{"formula": "Al4Co2LaCa", "sg": "P21/m", "xc": "PBEsol", "net magnetic moment [μB per atom]": 0.0}
{"formula": "kesterite-type CZGS", "xc": "r2SCANh", "net magnetic moment [μB per atom]": 0.0}